Computed values

ordered In₀.₅Al₀.₅As in Pna2₁
functional: HSE06
computed electronic band gap: 1.60 eV

hafnium tantalum nitride (HfTaN₃) in Pba2
functional: r2SCAN
computed electronic band gap: 1.32 eV

RhPS in Pca2₁
functional: HSE06
computed electronic band gap: 2.21 eV

strontium niobium vanadium oxide (SrNbVO₆) in P2₁2₁2₁
functional: r2SCAN+rVV10
computed electronic band gap: 3.28 eV

Fe₂CoPd intermetallic in Fm3̄m
functional: r2SCAN
computed electronic band gap: 0.00 eV

potassium barium gold telluride (KBaAuTe) in P4/nmm
functional: r2SCAN
computed electronic band gap: 1.89 eV

Cs₂H₃PO₈Se in P2₁/c
functional: HSE06
computed electronic band gap: 6.50 eV

HfCuAg₂ intermetallic in Cmcm
functional: r2SCAN
computed electronic band gap: 0.00 eV

Cu2Mo2O5 in P2/m
functional: r2SCAN
computed electronic band gap: 0.00 eV

Fe₂Si (diiron silicide) in P3̄m1
functional: r2SCAN
computed electronic band gap: 0.00 eV

Ga₂SiO₅ in Cmc2₁
functional: r2SCAN
computed electronic band gap: 3.16 eV

Y2TiAl in Immm
functional: r2SCAN
computed electronic band gap: 0.00 eV

Li3Be2(PO4)F4 in R3, start: r²SCAN
functional: GW (G0W0@r2SCAN)
computed electronic band gap: 10.51 eV

mercury selenide (Hg₃Se₂) in R3̄m
functional: r2SCAN+rVV10
computed electronic band gap: 0.00 eV

silver molybdenum oxide (Ag₄MoO₄) in P2/c, ISPIN = 1
functional: r2SCAN
computed electronic band gap: 0.00 eV

SnVF4 in C2/c
functional: r2SCAN+U+rVV10
computed electronic band gap: 1.01 eV